Computed values

formula	symmetry	case	theory	remark	result
tetragonal La₅Ga₂Sn	I4/mcm	neutral Sn on the Ga site, 32-site supercell	r²SCAN	-	mean density of states in a window of roughly ±0.4 eV centred on E_F 0.960 states/eV per atom
hexagonal Nb₂Cr₃Si	P6₃/mmc	neutral Cr on the Nb site, 36-site supercell	HSE	-	mean density of states in a window of roughly ±0.4 eV centred on E_F 0.354 states/eV per atom
MgAuCu2	I4/mmm	-	GGA-PBEsol	-	mean density of states in a window of roughly ±0.4 eV centred on E_F 0.297 states/eV per atom; isotropic shear modulus μ (Hill approximation) 45.97 GPa; Young's modulus (Voigt–Reuss–Hill average) 122.7 GPa; elastic stiffness c11 159.9 GPa; elastic stiffness c12 96.83 GPa; elastic stiffness c13 111.6 GPa
monoclinic TiVB₂	Pm	-	DFT-LDA	-	mean density of states in a window of roughly ±0.4 eV centred on E_F 0.451 states/eV per atom
trigonal Zr₃RuAl₃Ge₂	P31m	Si atom occupying a Ge lattice site, sublattice concentration 1/6	LDA (VWN)	-	mean density of states in a window of roughly ±0.4 eV centred on E_F 0.550 states/eV per atom
triclinic Hf₂TaS₄Se₂	P1̄	Sb atom occupying a Se lattice site, sublattice concentration 1/8	rev-vdW-DF2	-	mean density of states in a window of roughly ±0.4 eV centred on E_F 0.296 states/eV per atom
monoclinic Sr₂Cu₂Zn	C2/m	-	AM05	-	mean density of states in a window of roughly ±0.4 eV centred on E_F 0.541 states/eV per atom
Ba4Zn4N	I4/mmm	neutral N vacancy, 36-atom cell	r²SCAN+D4+SOC	-	mean density of states in a window of roughly ±0.4 eV centred on E_F 0.724 states/eV per atom
ThSi2-type YSi₂	I4₁/amd	Nb atom occupying a Si lattice site, sublattice concentration 1/20	r²SCAN+SOC	-	mean density of states in a window of roughly ±0.4 eV centred on E_F 0.450 states/eV per atom
trigonal TiMnTe₄	P3̄m1	-	mBEEF	-	mean density of states in a window of roughly ±0.4 eV centred on E_F 0.459 states/eV per atom; spin polarization near the Fermi level 50.41 %; maximum spin magnetic moment on a single atom 3.582 μB
Cu3Au-type Pt₃In	-	-	DFT-LDA	-	mean density of states in a window of roughly ±0.4 eV centred on E_F 0.711 states/eV per atom
A15 V₃Si	-	Ni atom occupying a vanadium lattice site, sublattice concentration 1/24	optB88-vdW	-	mean density of states in a window of roughly ±0.4 eV centred on E_F 1.106 states/eV per atom
orthorhombic Co₆GaAl₅	Cmmm	neutral vacant Co site (next to 6 Al and 2 Ga), 36-site supercell	HSE	doubtful: the average over energy may be far from the value at the Fermi level itself, and can even change the other way	mean density of states in a window of roughly ±0.4 eV centred on E_F 0.195 states/eV per atom
orthorhombic Ti₂MoC₂N	Imm2	-	GGA-PBEsol	-	mean density of states in a window of roughly ±0.4 eV centred on E_F 0.378 states/eV per atom
hexagonal Ca₂Mg₆Y	P6/mmm	neutral Ca on the Mg site, 27-site supercell	HSE	-	mean density of states in a window of roughly ±0.4 eV centred on E_F 0.677 states/eV per atom
Mn2NbGe	Ama2	-	GGA-PBEsol	-	mean density of states in a window of roughly ±0.4 eV centred on E_F 0.926 states/eV per atom; isotropic shear modulus μ (Hill approximation) 97.04 GPa; Young's modulus (Voigt–Reuss–Hill average) 255.4 GPa; largest normal-mode wavenumber at the simulation cell's Brillouin-zone center 303.5 cm⁻¹; enthalpy of mixing ΔH_mix from the Pm3̄n end members Mn₃Ge and Nb₃Ge -15.74 meV per atom; Poisson's ratio ν_H in the Hill approximation 0.316